First-principles data

magnesium silicon arsenide (MgSiAs2) (space group R-3m) / DFT-PBEsol / frequency of the lowest Γ-point optical mode (negative values denote imaginary frequencies) 117.9 cm-1
ordered Si0.5Ge0.5 (space group P3m1), (0001) biaxial strain, ε = -0.75% / GFN1-xTB (tight binding) / frequency of the lowest Γ-point optical mode (negative values denote imaginary frequencies) 56.61 cm-1